Calculated properties

compound & symmetry & functional & remark & elastic constant (C11) [GPa] & elastic constant (C12) [GPa] & elastic constant (C13) [GPa] & elastic constant (C22) [GPa] & elastic constant (C23) [GPa] & elastic constant (C33) [GPa] \\
\hline
BaPdF$_{5}$ & No. 15 & r2SCAN meta-GGA & elastically unstable & 57.9 & 16.1 & 40.3 & 79.0 & 26.5 & 100 \\